Simulation summary

substitutional F at the O site in a-InGaZnO with In:Ga:Zn = 2:1:3 (at an O site originally bonded to Zn at 1.88 Å, Zn at 1.92 Å, In at 2.04 Å, Fermi level at the conduction band minimum, against ½F2 and ½O2) was studied in DD-PBE0 (remark: a learned potential made the glass; not checked against measurements; one site in one model; includes a lasting rearrangement of the glass), where its defect formation energy E^f[X^q] for q = +1 equals -0.86 eV. the reaction CH3CH(CH3)NCHCH3* → CH3CH(CH3)NCCH3* + H* on Al/Cu-terminated θ-CuAl2(101) was studied in optB88-vdW//rev-vdW-DF2 (remark: the same calculation in rev-vdW-DF2 missed its lab check), where its activation energy from the adsorbed reactant equals 0.91 eV and its apparent activation energy relative to the gas-phase reactant equals -0.50 eV. Within r2SCAN + T-matrix, Mg on Hf's site in monoclinic HfO2 (space group P21/c) (charge -2) (remark: not checked against measurements; the defect's scattering is probably a little low; a charged defect's resonance can depend on the cell's size; the host's anharmonic force constants fit less well than usual) is found to have a lowest phonon scattering resonance frequency (sharp or broad) from phase-shift analysis of 4.6 THz. The reaction N-H* + N-SiHCl2* → (N)2SiHCl* + HCl (later ligand exchange; following N-H* + SiHCl3 → N-SiHCl2* + HCl; the grafted Si is bonded to one NH of the surface) on β-Si3N4(0001) with 6.0 NH2 and 6.0 NH per nm² (1.50 nm² cell) was studied in ωB97M-V//r2SCAN+rVV10 (remark: r2SCAN+rVV10 missed its lab check on barriers; a higher saddle may lie on the way; the saddle covers only a later part of the step; the saddle covers only part of the step), where its ΔE‡_rev (adsorbed products) equals 0.38 eV. An O atom (bonded to 2 In and 2 Zn at 1.95 to 2.37 Å) in amorphous multicomponent oxide with In, Ga and Zn cations in a mole ratio of 1:2:1 (defect-free, quenched sample 8) was studied in r2SCAN with semicore states (remark: such values missed their lab check; a learned potential made the glass), where its C_Q(¹⁷O) equals 4.10 MHz. polar orthorhombic HfO₂ (space group Pca2_1) with compensating V_O on 1.56% of O sites and La on 6.25% of cation sites, the dopants filling adjacent cation planes normal to the b axis in turn (stress-free, Hf30La2O63 cell, lowest unconstrained path found for polarization reversal in 32 formula units) was studied in HSE06 on r2SCAN+rVV10 geometries, where its calculated band-gap energy (at the transition state) equals 5.60 eV. The reaction Zr-O + NH3 → Zr-NH2 + H-O of one molecule with one Zr-O bond in Zr₂Al₂O₇ glass (at one 2.17 Å bond picked as typical, with the attacked Zr bonded to 7 O, and the leaving O to 1 Al and 2 Zr at angles of 97° and 107° to the bond) was studied in PBE0-D3(BJ) on r2SCAN+rVV10 geometries (remark: a learned potential made the glass), where its calculated supercell bandgap at the Γ point prior to insertion of the molecule equals 5.81 eV and its calculated zone-centre energy gap of the cell before the neighbouring molecule reacts equals 6.06 eV. One S atom captured by the Ti monovacancy in orthorhombic titanium disilicide (space group Cmcm, orthorhombic) (S next to 8 Si) was studied in RPBE on rescaled r2SCAN geometries (remark: not checked against measurements), where its interstitial S–vacancy binding energy without zero-point correction (positive = attractive) equals 2.86 eV and its zero-point-corrected vacancy binding energy E_bind of interstitial S (ZPE from r2SCAN, positive when binding is favorable) equals 2.89 eV. Cr_Ti in tetragonal strontium titanate (net spin 0 μB at charge +2 and 1 μB at charge +1) was studied in DD-r2SCAN (remark: the same atoms are lower as another defect; depends on the cell's size; may include a distortion of the host itself), where its generalised configuration coordinate offset ΔQ between the +2 and +1 charge states equals 2.02 amu^½ Å and its ΔR_max between charge states +2 and +1 equals 0.09 Å. Sn on Y's site in cubic Y2O3 (space group Ia-3) (on the Y site with 6 O neighbours at a mean 2.28 Å, net spin 1 μB at charge 0 and 0 μB at charge -1) was studied in HSE06 + one-dimensional multiphonon theory (remark: one charge is never the lowest (negative U); the host also self-traps holes; other routes probably dominate; depends on where the coupling is taken; such values missed their lab check badly, and real capture can be far faster), where its hole trapping cross-section at 300 K, direct multiphonon mechanism, trap charge -1 before capture equals 2.2e-23 cm², its hole trapping cross-section at 450 K, direct multiphonon mechanism, trap charge -1 before capture equals 7e-22 cm², its hole capture coefficient C_p at 300 K by direct multiphonon capture, initial charge state -1 equals 1.5e-16 cm³/s and its apparent activation energy E_σ for hole capture at charge -1, from the cross-section near 300 K equals 0.19 eV. Within DFT-r2SCAN, an O atom (bonded to 4 Zn; 2.88 Å from the defect) at interstitial H (charge -1; as a hydroxyl; nearest metals Zn at 2.3 Å, Zn at 2.5 Å, Zn at 2.7 Å, In at 2.7 Å and In at 2.7 Å) in amorphous In-Zn-O with In:Zn = 1:3 (remark: not checked against measurements; a learned potential made the glass; it may ionize in a larger cell; metals trap two of the electrons, and in HSE06 such forms are almost never as stable as charge +1; without the cell's charged background, about 0.2 eV higher per unit of positive charge; with the core hole its sign may differ) is found to have an initial-state O 1s core-level binding energy shift relative to the O average in the defect-free film of -0.18 eV and an initial-state oxygen 1s core-electron binding energy minus that of the same atom without the defect of -0.21 eV. gaseous Sn(hmds)(OH) (name: (bis(trimethylsilyl)amido)(hydroxo)tin) was studied in G0W0@ωB97X-D3(BJ)//ωB97X-D3(BJ) (remark: not checked against measurements), where its ionization energy of occupied level 20, counted from the highest, degenerate levels grouped equals 29.5 eV. t-phase HfO₂ (space group P42/nmc) with 6.25 cation% Mg and 6.25 cation% Mo (stress-free, one quasi-random Hf28Mg2Mo2O64 cell) was studied in DFT (LDA) (remark: the same calculation in r2SCAN+rVV10 missed its lab check; the tetragonal cell is distorted, and is tetragonal only on average), where its mean static k value at fixed strain equals 28.9, its lowest principal low-frequency permittivity at constant strain, electronic plus ionic equals 21.2, its ε_2^S (static, ε_1^S ≤ ε_2^S ≤ ε_3^S, principal values) equals 28.0 and its largest principal static dielectric constant at fixed strain equals 37.4. the reaction Ni(iPr-amd)2* → Ni(CH3CH(CH3)NC(CH3)NC(CH3)CH3)(iPr-amd)* + H* on Al/Ni-terminated NiAl(110) precovered with 12.2 Al per nm² (1.64 nm² cell, iPr-amd: N,N'-diisopropylacetamidinate) was studied in RPBE//rev-vdW-DF2 (remark: the surface itself rearranges), where its activation energy from the adsorbed reactant equals 0.96 eV and its apparent activation energy relative to the gas-phase reactant equals 0.31 eV. Within r2SCAN + Kubo-Greenwood on PBEsol geometries, the amorphous phase of Ru₄₈W₁₂C₄₀ (melt-quenched, atoms at rest) (remark: this method missed its lab check on glasses; some light atoms bonded to each other; a learned potential made the glass) is found to have an electrical resistivity in the T → 0 limit of 168 uOhm cm. Within r2SCAN+rVV10//rev-vdW-DF2, the reaction CH3OH* → CH3* + OH* on Rh(211) precovered with 2.8 CH2CHCH2 per nm² (1.07 nm² cell) (remark: not checked against measurements; the slab's lower magnetic state isn't used) is found to have a ΔE of reaction with adsorbates at infinite separation of -0.50 eV. the HfF₃-NHHf(OH)₃ + H₃O⁺ acid hydrolysis reaction (aq, Hf–N cleavage, cluster model of oxidized Hf nitride surface) (3 further explicit waters, etchant at 1 mol/L, hydrolysis) was studied in PBE0-D3(BJ)/SMD//B3LYP-D4 (remark: this method missed its lab check; includes the metal's uptake of water; the metal may hold too few waters; forms with a further bridge, which can be much lower, were left out), where its Gibbs free energy of the reactant complex relative to the separated reactants at 25 °C equals -185.6 kJ mol⁻¹, its Gibbs free energy of activation for Hf–N bond cleavage at 25 °C relative to the separated reactants equals -115.5 kJ mol⁻¹ and its G(product complex) − G(separated reactants) at 25 °C equals -233.2 kJ mol⁻¹. Within harmonic transition-state theory on r2SCAN+rVV10//rev-vdW-DF2, the decomposition of surface-bound SiH(CH₃)₃ to surface-bound Si(CH₃)₃ and H on Mo(110) with 4.5 coadsorbed N(CH₃)₂ per nm² (1.12 nm² cell) (remark: the same calculation in rev-vdW-DF2 missed its lab check on clean surfaces' barriers; the layer rearranges into a higher form than its reference, and a lower one may exist; may be too fast, as any rise to the separated fragments isn't counted) is found to have a lg(k_fwd/s⁻¹) at 200 °C of -1.7, a lg(k_fwd/s⁻¹) at 300 °C of 0.4, a lg(k_fwd/s⁻¹) at 400 °C of 1.9 and a decadic logarithm of the reactive sticking coefficient at 300 °C in the absence of blocking by the layer of -12.4. the ligand redistribution ScH₂Cl(g) + SiH₄(g) → ScH₃(g) + SiH₃Cl(g) was studied in ωB97M-V//ωB97X-D3(BJ) (remark: not checked against measurements), where its enthalpy of reaction at 298 K equals 141.0 kJ mol⁻¹, its free enthalpy of reaction Δ_rG at 100 °C and 1 bar equals 141.4 kJ mol⁻¹, its free enthalpy of reaction Δ_rG at 200 °C and 1 bar equals 141.4 kJ mol⁻¹, its free enthalpy of reaction Δ_rG at 300 °C and 1 bar equals 141.4 kJ mol⁻¹ and its free enthalpy of reaction Δ_rG at 400 °C and 1 bar equals 141.3 kJ mol⁻¹. P_Ga in 3C-gallium phosphide (net spin 0 μB at charge 0 and 1 μB at charge -1) was studied in HISS + one-dimensional multiphonon theory with HSE06 coupling (remark: such values missed their lab check badly, and real capture can be far faster), where its direct NMP electron capture cross section, 300 K, charge state 0 equals 3e-14 cm². Within HSE06 on r2SCAN geometries, an O atom (bonded to 2 In and 1 Ga; to 2 In and 2 Ga without the defect; 3.07 Å from the defect) at interstitial H (charge -1; as a hydroxyl; nearest metals Ga at 2.4 Å, In at 2.5 Å, In at 2.7 Å, In at 2.7 Å and In at 2.8 Å) in amorphous In-Ga oxide (In:Ga = 2:1) (remark: such values missed their lab check; a learned potential made the glass; metals trap two of the electrons, and in HSE06 such forms are almost never as stable as charge +1) is found to have a C_Q(¹⁷O) of 4.25 MHz. Within DFT-r2SCAN, the (Ge_Zr–Nb_Zr) defect complex in baddeleyite (zirconia) (charge +1) (remark: such values missed their lab check) is found to have an initial-state O 1s ΔBE referenced to the defect-free host (1 atom, distance to defect center 3.0 Å, algebraic minimum over 2 nonequivalent sites at that distance) of 0.36 eV, an initial-state ΔE_B(O 1s) w.r.t. perfect crystal (one atom at r = 3.0 Å from defect center, higher-valued of 2 site types at this r) of 0.52 eV, an initial-state chemical shift of the oxygen 1s binding energy for one atom 3.1 Å from the centre of the defect, referenced to the perfect lattice of 0.35 eV, an initial-state chemical shift of the oxygen 1s binding energy for one atom 3.2 Å from the centre of the defect, referenced to the perfect lattice of 0.28 eV, an initial-state O 1s ΔBE referenced to the defect-free host (1 atom, distance to defect center 3.8 Å, algebraic minimum over 2 nonequivalent sites at that distance) of 0.13 eV and an initial-state ΔE_B(O 1s) w.r.t. perfect crystal (one atom at r = 3.8 Å from defect center, higher-valued of 2 site types at this r) of 0.42 eV. O/TaSi₂(101̄2) with Si termination, O present as an atomic layer (9.8 O atoms/nm²) was studied in r2SCAN+rVV10 on rescaled rev-vdW-DF2 geometries (remark: the same calculation in rev-vdW-DF2 missed its lab check on pure metals; metastable, as a structure with one of the layer's atoms under the surface lies lower), where its mean adsorption energy per O atom, O taken from gaseous H₂O minus H₂, negative if exothermic equals -1.57 eV. The band of the O-H stretch of hydrogen-bonded OH bonded to Hf and Si (one mode per cell) at the reacting site after the step O-H* + HfCl4 → O-HfCl3* + HCl on hydroxylated α-quartz SiO₂(0001) with 9.7 geminal Si–OH per nm² (1.4 nm² cell) was studied in DFT-PBEsol (remark: not checked against measurements; the product may have lower forms), where its I_IR per cell (E ⊥ surface) equals 23 km/mol. the encounter complex of Mo(CH₂CHCHCH₂)₂ and SiH₂Cl₂ en route to the oxidative-addition product MoH(CH₂CHCHCH₂)₂(SiHCl₂) in the gas phase (triplet) was studied in ωB97M-V//ωB97X-D3(BJ) (remark: not checked against measurements), where its H(298 K) − ΣH(free reactants, 298 K) equals -22.6 kJ mol⁻¹. Be on Ga's site next to In on Ga's site in beta-Ga2O3 (space group C2/m) (charge -1, on the Ga site with 4 O at 1.84 to 1.87 Å and the Ga site with 6 O at 1.94 to 2.07 Å, atom: Be with 4 O at 1.65 to 1.80 Å, part of the defect) was studied in r2SCAN ΔSCF (remark: such values missed their lab check, which had only other elements; functionals differ on Be's initial-state shifts), where its initial-state Be 1s binding-energy shift with respect to the Be_Ga defect with charge -1 equals -0.04 eV and its final-state contribution to the Be 1s core-level shift relative to Be on the Ga site in charge state -1 equals -0.03 eV. Within r2SCAN+rVV10, one N atom on free-standing monolayer h-BN with a six-atom pore (one ring) whose 6 edge atoms are each terminated by one H (remark: not checked against measurements) is found to have a further energy gain over its best ordinary site (at a site where it displaces an atom of the sheet, at coarser settings) of 3.08 eV. Ce-substituted Hf₀.₅Zr₀.₅O₂ (monoclinic, P21/c) with a Ce cation fraction of 6.25% (clamped to the polar phase's (001) plane at +3% biaxial strain, in its own lowest orientation, one quasi-random Hf15Zr15Ce2O64 cell) was studied in DFT-r2SCAN (remark: not checked against measurements), where its relative energy (polar Pca2_1 film = 0) equals -102.6 meV per formula unit. An O atom (bonded to 2 In and 1 Ga; to 2 In, 1 Ga and 1 Zn without the defect; 3.30 Å from the defect) at an O vacancy with one H 3.9 Å away (charge -1; as H on metal; the missing O was bonded to 2 In and 1 Ga; the metals nearest to the vacant site are In at 1.6 Å, In at 2.0 Å, In at 2.9 Å, In at 3.5 Å and Ga at 3.5 Å) in amorphous InGaZnO4 of low density (5.24 g/cm³) was studied in LAK on r2SCAN geometries (remark: such values missed their lab check; a learned potential made the glass; metals trap two of the electrons, and in HSE06 such forms are almost never as stable as charge +1), where its C_Q(¹⁷O) equals 2.58 MHz. Within HISS, the (Si_C–Oᵢ) defect complex in 4H-silicon carbide (space group P6₃mc, hexagonal) (on the hexagonal site of C, net spin 0 μB at charge +2 and 1 μB at charge +1, in a metastable form at charge +1) (remark: one charge is never the lowest (negative U); such values missed their lab check) is found to have a spectral width of the emission at T = 0 K (h⁺ capture, initial q = +1) of 0.39 eV. Within rev-vdW-DF2//r2SCAN+rVV10, MoO2Cl2 adsorbed on GaAs(110), with one OH on each top Ga and one H on each top As (coverage 0.74 per nm², reacted: split into MoO3Cl (with O from the surface, unbound) and Cl (on Ga), 1 Mo-Cl bond opened) (remark: not checked against measurements; the surface is metastable, as it has a lower form; other products may be lower) is found to have an E_ads for reactive adsorption from the gas phase (negative if exothermic) of -1.64 eV. Within r2SCAN+rVV10, a wurtzite Ga₀.₆₇Sc₀.₃₃N(0001) film sandwiched between N-terminated HfN(111) electrodes under short-circuit conditions (8 cation planes thick, ordered alloy with zigzag chains of the rarer cation, rock-salt HfN strained to fit the film, abrupt single-domain model) (remark: not checked against measurements) is found to have a mean cation–anion relative polar displacement along the plane normal in the bulk of 0.58 Å.